First-principles data

| compound | case | method | remark | result |
|---|---|---|---|---|
| α-cristobalite SiO2(101) with 4.9 single silanols per nm² | reaction O-Zr(NMe2)3* → O-ZrH(NMe2)2* + MeN=CH2 (β-hydride elimination; following O-H* + Zr(NMe2)4 → O-Zr(NMe2)3* + HNMe2; the grafted Zr is bonded to one O and one OH of the surface), 1.63 nm² cell | rev-vdW-DF2//r²SCAN+rVV10 | not checked against measurements | E<sub>act</sub> 1.60 eV; reverse barrier from the adsorbed products 0.27 eV; effective energy barrier including the desorption step (largest climb from any state to any later state) 2.27 eV |
| otherwise H-covered Si(001)-2×1 | reaction SiH2CH3* + H* → SiH2* + CH4(g) (elimination from an adsorbed fragment; the group's CH3 leaves with the other site's H) at neighbouring atoms of two dimers in one row (Si-SiH2CH3 and Si-H), 2.36 nm² cell | r²SCAN+rVV10 | not checked against measurements | E<sub>act</sub> 2.89 eV |
| otherwise H-covered Si(001)-2×1 | reaction PH3(g) → PH2* + H* (dissociative adsorption) at the two atoms of one dimer (bare Ge and bare Ge), 2.36 nm² cell | ωB97M-V//r²SCAN+rVV10 | r2SCAN+rVV10 missed its lab check on barriers | forward reaction barrier from the adsorbed state 1.05 eV; transition-state energy relative to the separated reactants 0.07 eV; activation energy of the reverse reaction 2.00 eV |
| β-Si3N4(0001) with 6.0 NH2 and 6.0 NH per nm² | reaction N-H* + N-Hf(NEtMe)3* → (N)2Hf(NEtMe)2* + HNEtMe (later ligand exchange; following N-H* + Hf(NEtMe)4 → N-Hf(NEtMe)3* + HNEtMe; the grafted Hf is bonded to one NH and one NH2 of the surface), 1.50 nm² cell | RPBE//r²SCAN+rVV10 | r2SCAN+rVV10 missed its lab check on barriers | E<sub>act</sub> 0.94 eV; reverse barrier from the adsorbed products 0.76 eV |